Computed values

formula & symmetry & system & theory & vacuum work function [eV] \\
\hline
CoCuSn6(10-10) surface & R-3 & thickness t = 3.5 Å & DFT-r2SCAN & 4.46 \\